First-principles data

r²SCAN gives Mg5Cu (P-62m) a cell volume per atom of 20 Å3/atom.
PBEsol+DMFT predicts that FeCo5 (P4/mmm) has a maximum PM-phase persistent d-shell moment of 1.621 μ_B, a largest unscreened (instantaneous) d-shell local moment of 2.329 μ_B and a ratio of the quasiparticle effective mass to the band mass of 2.314.